At the DFT (r2SCAN) level, P on Si's site next to a vacancy of Si in 4H-SiC (space group P63mc) (4H polytype, charge -3, Cs symmetry) (remark: the defect has a further local mode, which wasn't calculated) shows a bond length P-C (the shortest at the defect) of 1.693 Å and a net spin moment of 0 μB.